We ran rev-vdW-DF2 on MoF on N-precovered Mo(110) (7.1 N/nm²) (A = 1.12 nm²) and found that its shortest Mo_ads–Mo_surf distance is 2.69 Å and its d(Mo–F) in the adsorbate is 1.87 Å.